Simulation summary

| formula | functional | remark | Ti-for-Ni substitutional energy E_subst (reference states: pure solid Ti, pure ferromagnetic solid Ni) [eV] |
|---|---|---|---|
| Ti_Ni defect 1.4 Å beneath the Al-terminated (100) surface of NiAl | RPBE on rescaled rev-vdW-DF2 geometries | the same calculation in rev-vdW-DF2 missed its lab check on pure metals; the clean slab may be magnetic; metastable, as a structure with a displaced host atom lies lower | 1.16 |